Computed values

Compound & Symmetry & Case & Method & min. Al-N distance at max. stress (neighbors defined at zero strain) [Å] & Maximum Al–N bond length at peak stress (bonds as defined in the unstrained crystal) [Å] & min. B-N distance at max. stress (neighbors defined at zero strain) [Å] & Maximum B–N bond length at peak stress (bonds as defined in the unstrained crystal) [Å] \\
\hline
AlN & P6$_{3}$mc, hexagonal & periodically ordered alloy containing 1 B_Al per 4 Al lattice sites, wurtzite-type, uncharged Al$_{3}$BN$_{4}$ cell in space group P3m1 with full (0001) monolayers of B, [0001] tensile loading with all other stresses relaxed to zero & r2SCAN & 1.86 & 2.25 & 1.7 & 1.79 \\